1. MgSr<sub>2</sub>Ge<sub>2</sub>O<sub>7</sub> in P-42<sub>1</sub>m, No. 113, hole trapped by its own lattice distortion: r2SCAN meta-GGA trapping energy 1.09 eV, trap level above the valence band edge 2.46 eV, distortion energy E<sub>dist</sub> 1.37 eV, activation energy for hopping 0.53 eV
2. cotunnite-type CaH<sub>2</sub> in Pnma, No. 62, excess electron self-trapped as a small polaron: r2SCAN meta-GGA (remark: no self-trapped carrier was found) trapping energy 0.00 eV
3. CsRbPtH2 in R3m, self-trapped electron: r²SCAN+rVV10 (remark: no self-trapped carrier was found) trapping energy 0.00 eV
4. GaY<sub>3</sub>S<sub>6</sub> in Cmc2<sub>1</sub>, No. 36, excess electron self-trapped as a small polaron: r2SCAN meta-GGA (remark: no self-trapped carrier was found) trapping energy 0.00 eV
5. Y<sub>2</sub>TeSe<sub>2</sub> in Immm, No. 71, hole trapped by its own lattice distortion: r²SCAN+rVV10 trapping energy 0.01 eV, trap level above the valence band edge 0.40 eV, distortion energy E<sub>dist</sub> 0.39 eV, activation energy for hopping 0.01 eV
6. Ag<sub>2</sub>SeO<sub>3</sub> in P2<sub>1</sub>/c, No. 14, hole trapped by its own lattice distortion: r2SCAN meta-GGA trapping energy 0.44 eV, trap level above the valence band edge 1.26 eV, distortion energy E<sub>dist</sub> 0.82 eV, activation energy for hopping 0.24 eV
7. ScSbSe3 in P21/m, self-trapped electron: r²SCAN+rVV10 (remark: no self-trapped carrier was found) trapping energy 0.00 eV
8. ICl3 in P21/c, self-trapped hole: r²SCAN+rVV10 trapping energy 0.30 eV, trap level above the valence band edge 0.98 eV, distortion energy E<sub>dist</sub> 0.68 eV, activation energy for hopping 0.16 eV
9. Ca2PdO4 in Pbam, self-trapped hole: r2SCAN meta-GGA trapping energy 0.01 eV, trap level above the valence band edge 0.43 eV, distortion energy E<sub>dist</sub> 0.42 eV
10. AgBaAs in P6<sub>3</sub>/mmc, No. 194, excess electron self-trapped as a small polaron: r²SCAN+rVV10 (remark: no self-trapped carrier was found) trapping energy 0.00 eV
11. MoWS<sub>4</sub> in P-6m2, No. 187, excess electron self-trapped as a small polaron: r²SCAN+rVV10 (remark: no self-trapped carrier was found) trapping energy 0.00 eV
12. Hg<sub>2</sub>AsO<sub>4</sub>F in C2/c, No. 15, excess electron self-trapped as a small polaron: r2SCAN meta-GGA (remark: no self-trapped carrier was found) trapping energy 0.00 eV
13. ZnMgS<sub>2</sub> in P-4m2, No. 115, hole trapped by its own lattice distortion: r2SCAN meta-GGA (remark: no self-trapped carrier was found) trapping energy 0.00 eV
14. Ba3Zr2O7 in I4/mmm, self-trapped electron: r2SCAN meta-GGA (remark: no self-trapped carrier was found) trapping energy 0.00 eV
15. columbite Nb<sub>2</sub>MgO<sub>6</sub>, hole trapped by its own lattice distortion: r2SCAN meta-GGA trapping energy 0.61 eV, trap level above the valence band edge 1.81 eV, distortion energy E<sub>dist</sub> 1.20 eV, activation energy for hopping 0.30 eV
16. SnAu<sub>2</sub>SrSe<sub>4</sub> in I222, No. 23, hole trapped by its own lattice distortion: r²SCAN+rVV10 (remark: no self-trapped carrier was found) trapping energy 0.00 eV
17. Al<sub>2</sub>Ge<sub>2</sub>O<sub>7</sub> in C2/c, No. 15, excess electron self-trapped as a small polaron: r2SCAN meta-GGA trapping energy 0.06 eV, energy level below the conduction band minimum 2.26 eV, distortion energy E<sub>dist</sub> 2.20 eV
18. yttrium gallium garnet (Ga<sub>5</sub>Y<sub>3</sub>O<sub>12</sub>), hole trapped by its own lattice distortion: r2SCAN meta-GGA trapping energy 0.60 eV, trap level above the valence band edge 2.00 eV, distortion energy E<sub>dist</sub> 1.40 eV
19. InAuS in P2<sub>1</sub>/c, No. 14, hole trapped by its own lattice distortion: r2SCAN meta-GGA (remark: no self-trapped carrier was found) trapping energy 0.00 eV
20. Sr2GeO4 in Pna21, self-trapped hole: r2SCAN meta-GGA trapping energy 1.09 eV, trap level above the valence band edge 2.84 eV, distortion energy E<sub>dist</sub> 1.75 eV
21. maricite-type VMgAgO<sub>4</sub>, hole trapped by its own lattice distortion: r2SCAN meta-GGA trapping energy 0.46 eV, trap level above the valence band edge 1.16 eV, distortion energy E<sub>dist</sub> 0.70 eV, activation energy for hopping 0.13 eV
22. Hg<sub>2</sub>CuBS<sub>4</sub> in I-4, No. 82, excess electron self-trapped as a small polaron: r2SCAN meta-GGA (remark: no self-trapped carrier was found) trapping energy 0.00 eV
23. LaMg2NbN4 in Pmn21, self-trapped electron: r2SCAN meta-GGA (remark: no self-trapped carrier was found) trapping energy 0.00 eV
24. SnSr<sub>2</sub>O<sub>4</sub> in Cmce, No. 64, excess electron self-trapped as a small polaron: r2SCAN meta-GGA (remark: no self-trapped carrier was found) trapping energy 0.00 eV